Calculated properties

Co2Ga2Ge (space group P-3m1), (10-10) surface, film thickness 3.4 Å by MACE-MPA-0 (machine-learned potential) → surface energy 1.6 J/m²
ScAgSn (space group P-6m2), (11-20) surface, film thickness 4.7 Å by SCAN (remark: doubtful: it includes the strain energy of another functional's geometry) → surface energy 1.1 J/m²
HgZnO2 (space group R-3m), (11-20) surface, 9.6 Å film by SevenNet-0+D3(BJ) (machine-learned potential) → surface energy 0.6 J/m²
Rh3NiGa2 (space group P-3m1), (11-20) surface, film thickness 8.4 Å by HSE (remark: doubtful: it includes the strain energy of another functional's geometry) → surface energy 1.9 J/m²
Ti4Rh5Al (space group P4/mmm), (110) surface, film thickness 8.2 Å by AM05 (remark: doubtful: it includes the strain energy of another functional's geometry) → surface energy 2.3 J/m²
BaCuBi (space group P-6m2), (11-20) surface, 4.6 Å film by PET-MAD-S 1.6 (machine-learned potential) → surface energy 0.7 J/m²
BeZnSn2As4 (space group I-4), (100) surface, film thickness 8.6 Å by DFT-LDA (remark: doubtful: it includes the strain energy of another functional's geometry) → surface energy 1.0 J/m²
Ba3Ga2 (space group C2/c), (110) surface, film thickness 18.4 Å by optPBE-vdW (remark: doubtful: it includes the strain energy of another functional's geometry) → surface energy 0.4 J/m²
KCO2H (space group Cmcm), (100) surface, film thickness 5.8 Å by MACE-MPA-0+D3(BJ) (machine-learned potential) → surface energy 0.4 J/m²
TiCuGeSi (space group P4/nmm), (100) surface, film thickness 7.2 Å by CHGNet 0.3.0 (machine-learned potential) → surface energy 1.0 J/m²
IrSb2 (space group P21/c), (001) surface, film thickness 9.1 Å by rMS-RPBEl (remark: doubtful: it includes the strain energy of another functional's geometry) → surface energy 1.0 J/m²
Li6AsSb (space group P-6m2), (11-20) surface, film thickness 11.2 Å by rVV10 (remark: doubtful: it includes the strain energy of another functional's geometry) → surface energy 0.7 J/m²
Pt6Ge3Si (space group Amm2), (010) surface, film thickness 3.5 Å by GGA-PBEsol → surface energy 1.0 J/m²
Y2AuP2O (space group C2/m), (110) surface, film thickness 7.7 Å by GGA-PBEsol → surface energy 1.2 J/m²
HfRuSb (space group F-43m), (110) surface, 13.2 Å film by GGA-PBEsol → surface energy 1.6 J/m²
Sc6ZnAl5 (space group Cmmm), (010) surface, film thickness 14.2 Å by GGA-PBEsol → surface energy 1.5 J/m²
Sc2Pd3Sn2 (space group R3m), (11-20) surface, film thickness 6.8 Å by HSE (remark: doubtful: it includes the strain energy of another functional's geometry) → surface energy 1.3 J/m²
MgIn2As2 (space group P63/mmc), (0001) surface, film thickness 8.6 Å by HSE12s (remark: doubtful: it includes the strain energy of another functional's geometry) → surface energy 0.9 J/m²
Pb4CdSTe4 (space group R-3m), (11-20) surface, film thickness 4.4 Å by PET-OMAD-S (machine-learned potential) → surface energy 0.2 J/m²
IrAl3 (space group Pnma), (010) surface, film thickness 11.5 Å by PET-OMAD-S (machine-learned potential) → surface energy 1.6 J/m²
Pd3Ag (space group Pm-3m), (111) surface, 9.0 Å film by rMS-RPBEl (remark: doubtful: it includes the strain energy of another functional's geometry) → surface energy 1.2 J/m²
Cs3BAs2 (space group C2/c), (110) surface, 6.7 Å film by GGA-PBEsol → surface energy 0.2 J/m²
Co3Ag3Cu (space group R3m), (11-20) surface, film thickness 4.0 Å by GGA-PBEsol → surface energy 1.6 J/m²
MnFeNi2 (space group R3m), (11-20) surface, film thickness 4.9 Å by r²SCAN (remark: doubtful) → surface energy 2.1 J/m²